AlN (aluminium nitride), point defect O(N)
functional: r2SCAN, between its own band edges
donor level depth below the CBM in plain r²SCAN: 0.32 eV
defect acceptor level E_A − E_V (r2SCAN only): 4.59 eV
depth of the deepest defect level from the nearest band edge (r2SCAN only): 0.32 eV

ZnO (zinc monoxide), point defect N(O)
functional: r2SCAN, between its own band edges
donor level depth below the CBM in plain r²SCAN: 1.23 eV
defect acceptor level E_A − E_V (r2SCAN only): 0.74 eV
depth of the deepest defect level from the nearest band edge (r2SCAN only): 0.50 eV